DFT results

Compound, Case, Functional, Length of the new Si-Ge bond in the product [Å], Length of the new C-Ge bond in the product [Å]
otherwise H-saturated Si(001)(2×1), "reaction SiH3CH3(g) → SiH3* + CH3* (dissociative adsorption) at the two atoms of one dimer (bare Ge and bare Ge), 2.36 nm² cell", r2SCAN+rVV10, 2.37, 1.97